GaGeTe(0001)/hexagonal CdS(10-10) interface; r²SCAN+rVV10; work of separation 0.338 J/m^2; shortest nearest-neighbour distance across the interface 3.19 Å; interfacial dipole shift -0.866 eV
La<sub>2</sub>O<sub>2</sub>Se(01-11)/MgGeAs<sub>2</sub>(110) interface; r²SCAN+rVV10; work of separation 0.698 J/m^2; shortest nearest-neighbour distance across the interface 1.89 Å; interfacial dipole shift -1.43 eV
W(110)–TaN(11−20) (ε-TaN structure) interface; r²SCAN+rVV10; work of separation 3.56 J/m^2; W<sub>adh</sub> (upper limit 2 × metal surface energy) 3.56 J/m^2; Young's contact angle 95.2 °; film–substrate separation 1.84 Å
Pm-3m BaNbO3(111) on P63/mmc Pr(0001); r²SCAN+rVV10; work of separation 2.54 J/m^2; shortest nearest-neighbour distance across the interface 2.55 Å; contact potential difference Φ(BaNbO<sub>3</sub>) − Φ(Pr) 0.782 eV
Fd-3m TiW(100) [bcc (100)] on I4/mmm Ca4Sb2O(001); r²SCAN+rVV10 (remark: this method failed a lab check: work of separation); work of separation 1.70 J/m^2
Mg(0001)/hexagonal MoS<sub>2</sub>(0001) interface; r²SCAN+rVV10 (remark: this method failed a lab check: work of separation); work of separation 0.678 J/m^2
Pnma Cr3C(010) on Fd-3m YNi2(111); r²SCAN+rVV10; work of separation 4.22 J/m^2; shortest nearest-neighbour distance across the interface 2.29 Å
Fd-3m La2Hf2O7(110) on Ibam Ba2ZnSb2(011); r²SCAN+rVV10; work of separation 0.433 J/m^2; shortest nearest-neighbour distance across the interface 2.09 Å; interfacial dipole shift -0.658 eV
Fe(110)/Te(10-10) interface; r²SCAN+rVV10 (remark: this method failed a lab check: work of separation); work of separation 2.31 J/m^2
InTaO<sub>4</sub>(11-1)/Ba<sub>2</sub>TiO<sub>4</sub>(001) interface, lattice match 2; r²SCAN+rVV10; work of separation 1.02 J/m^2; shortest nearest-neighbour distance across the interface 1.98 Å; interfacial dipole shift 2.52 eV
NdB<sub>6</sub>(111)/V<sub>2</sub>AlC(0001) interface; r²SCAN+rVV10; work of separation 4.30 J/m^2; shortest nearest-neighbour distance across the interface 2.29 Å; contact potential difference Φ(NdB<sub>6</sub>) − Φ(V<sub>2</sub>AlC) -0.750 eV
Rb<sub>2</sub>HgO<sub>2</sub>(001)/SnO<sub>2</sub>(110) interface, lattice match 2; r²SCAN+rVV10; work of separation 0.450 J/m^2; shortest nearest-neighbour distance across the interface 2.82 Å; interfacial dipole shift -2.80 eV